bcc W asymmetric Σ75 (3 -4 0)/(2 -11 10) GB, 52.2° misorientation, with interstitial O (MLIP stability rank 61/117 (rank 1 most stable), solute coverage 0.66 atoms/nm²) was studied in RPBE (remark: not checked against measurements), where its ΔE_seg (reference: solute at its most stable site in bulk W, negative = favourable) equals -1.29 eV.